chalcopyrite-type zinc tin antimonide, under biaxial strain of +1.5% in the (110) plane
functional: r2SCAN
lowest optical phonon frequency at Γ (imaginary shown as negative): 51.23 cm^-1